At the rev-vdW-DF2 level, HfI4 adsorbed on the clean Cu(111) surface (adsorbed without dissociation, 1.14/nm²) shows a shortest bond from adsorbate Hf to surface Cu of 2.43 Å.